Computed values

K4Pd2S5O (Cm) by BLYP (remark: doubtful: it includes the strain energy of another functional's geometry) => energy of mixing from K2PdO3 and K2PdS3 in the C2/m structure 36.10 meV/atom
K4Pd2S3O3 (Cm, monoclinic) by AM05 (remark: doubtful: it includes the strain energy of another functional's geometry) => energy of mixing from K2PdO3 and K2PdS3 in the C2/m structure 69.75 meV/atom